Simulation summary

O-modified Cu(111) (6.1 O nm⁻² added to the bare surface), recoil ejection of CuO from the surface, kick along the outward normal to the group CuO as a whole with ligands that it shared with its neighbours, which has 9 Cu-Cu and 2 O-Cu bonds to the surface and whose Cu lies 1.13 Å below the highest atom, 0.66 nm² cell at 0 K by r2SCAN molecular dynamics (remark: not checked against measurements) => estimated outward kinetic energy E_k retained by CuO after ejection by a recoil of 7.654 eV 0.01 eV, estimated outward kinetic energy E_k retained by CuO after ejection by a recoil of 8.179 eV 0.72 eV, estimated outward kinetic energy E_k retained by CuO after ejection by a recoil of 8.711 eV 1.02 eV